Simulation summary

the study of a defect (r²SCAN, against HSE06's band edges, with one trapped carrier's self-interaction removed) run on ZnBe2Se3 [#9], As_Se finished: defect's formation energy in mid-gap, under the growth that favours it = 0.31 eV
the study of a defect (r²SCAN+rVV10, against HSE06's band edges) run on CuIn3As2Se2 [#115], Ni_i finished: defect's formation energy in mid-gap, under the growth that favours it = 1.61 eV, interstitial's formation energy in mid-gap, from its element = 1.21 eV
the study of a defect (r²SCAN, against HSE06's band edges) run on kesterite Cu2BeSnSe4, Co_i finished: defect's formation energy in mid-gap, under the growth that favours it = 1.82 eV, interstitial's formation energy in mid-gap, from its element = 1.79 eV
the study of a defect (r²SCAN, against HSE06's band edges) run on Bi3Al5O12 [#230], Sn_Bi finished: defect's formation energy in mid-gap, under the growth that favours it = 1.83 eV, defect's formation energy in mid-gap on its cheapest site, under the growth that favours it = 1.83 eV